hybrid DFT (HSE06) gives orthorhombic AlBe2PN4 (#31) a ΔH_f of -1.22 eV/atom.
DFT (r2SCAN) predicts that orthorhombic ordered Zr0.25Ti0.75 (#59) has a ΔH_f of 0.05 eV/atom.
r2SCAN+D4 predicts that rhombohedral BiAs (#160) has a ΔH_f of -0.04 eV/atom.
DFT (r2SCAN) predicts that hexagonal Y2CF2 (#186) has a ΔH_f of -2.69 eV/atom.
DFT (r2SCAN) gives triclinic Ta3AuO8 (#2) a ΔH_f of -2.66 eV/atom.
r2SCAN+rVV10 predicts that TlBiS4 (Pcca) has a ΔH_f of -0.30 eV/atom.
r2SCAN+U gives orthorhombic NiAg2TeO6 (#74) a ΔH_f of -0.72 eV/atom.
DFT (r2SCAN) gives hexagonal Ti3B4C (#194) a ΔH_f of -1.07 eV/atom.
When TeO3 (R-3c) is measured, the formation enthalpy is -352 kJ/mol, or -0.911 eV/atom. DFT (r2SCAN) gives rhombohedral TeO3 (#167) a ΔH_f of -0.93 eV/atom.
rev-vdW-DF2 predicts that triclinic BeBCN3 (#1) has a ΔH_f of -0.86 eV/atom.
DFT (r2SCAN) predicts that triclinic Mo4Nb2O17 (#2) has a ΔH_f of -2.31 eV/atom.
DFT (r2SCAN) gives Ra3Sc2IrO9 (P-3m1) a ΔH_f of -2.76 eV/atom.
DFT (r2SCAN) predicts that hexagonal SnIr (#189) has a ΔH_f of -0.24 eV/atom.
DFT (LDA) gives K2LiSi4As5Te2 (Cmc21) a ΔH_f of -0.33 eV/atom.
DFT (r2SCAN) gives trigonal Bi2SnSb2 (#164) a ΔH_f of 0.02 eV/atom.
DFT (r2SCAN) gives hexagonal Cd2Sc (#180) a ΔH_f of -0.14 eV/atom.